Calculated properties

Crystal	Symmetry	System	Method	Direction-averaged surface stress (tensile positive) [N/m]
Fe2YO4	No. 166	(10-17) face, top layer O, then half a plane of Fe and O	r²SCAN	1.6